Crystal; Symmetry; System; Theory; Surface energy [J/m²]
hexagonal TiSiC2 (10-10); P6_3mc, no. 186; 11.2 Å thick film; PET-OMAD-S (machine-learned potential); 1.98